compound, symmetry, case, method, shortest F-Mo distance [Å], displacement of F off the lattice site [Å]
molybdenum, No. 229, "complex of substitutional W_Mo with off-centre F_Mo, cell with 108 lattice sites, actual separation 4.58 Å, nominal site separation 4.46 Å, 1 bridging host atom, F 5-fold coordinated to Mo", r2SCAN meta-GGA, 2.19, 1.05